With optB88-vdW//rev-vdW-DF2, we obtain for SiH3_ad on the Si termination of tetragonal MoSi2(112) already bearing Mo adatoms at an areal density of 19.4 nm⁻² (simulation cell of 1.24 nm² in the surface plane) (remark: the same calculation in rev-vdW-DF2 missed its lab check on clean surfaces; the surface itself rearranges; an adsorbed state may be short-lived) a formation energy with SiH4(g) and H2(g) as reference states of -2.21 eV and a coverage-induced change in adsorption energy from the clean surface (positive if weaker) of -1.41 eV.

With r2SCAN+rVV10//rev-vdW-DF2, we obtain for MoHF5 on the (110) surface of molybdenum (remark: the same calculation in rev-vdW-DF2 missed its lab check; some starts fell apart, so it may be short-lived) a formation energy (reference species: Mo(s), HF(g), H2(g)) of -5.33 eV.

Calculations on substitutional F on the O site in amorphous Ga-Zn-O (Ga:Zn = 1:2) (O site originally coordinated by two Ga (1.83, 1.85 Å) and one Zn (1.99 Å), Fermi level at the CBM, referenced to ½F2 and ½O2) with r²SCAN (remark: a learned potential made the glass; not checked against measurements; one site in one model) yield an energy required to form the defect in charge state +1 of -0.26 eV and an energy required to form the defect in charge state -1 of 1.08 eV.

With RPBE//rev-vdW-DF2, we obtain for Ti(C2H5)CpCl2 adsorbed on Al-terminated Al3Ti(110) (remark: the same calculation in rev-vdW-DF2 missed its lab check; a bond is so stretched that an adsorbate may be little more than its pieces) a formation energy (reference phases: Ti(s), CH4(g), HCl(g), H2(g)) of 5.44 eV.